Calculated properties

Zr-site co-substituted SrZrO3 perovskite (1 Al + 1 Ta, 8-f.u. cell), energetically most favorable arrangement found, stress-free cell (P-1) | r²SCAN+rVV10 (remark: not checked against measurements) | mean Al–X distance (X = bonded atom): 1.963 Å | shortest Al–X bond (X = any bonded atom): 1.931 Å | effective coordination number (ECoN) of Al: 5.8 | maximum deviation of aluminum from its ideal crystallographic position: 0.00 Å | maximum deviation of oxygen from its ideal crystallographic position: 0.54 Å
aluminum and tungsten co-doped Hf0.5Zr0.5O2, monoclinic P21/c polymorph, 12.5% and 6.25% of cation sites respectively, σ = 0, single SQS configuration, Hf13Zr13Al4W2O64 | r²SCAN+rVV10 | average length of bonds to Al: 1.906 Å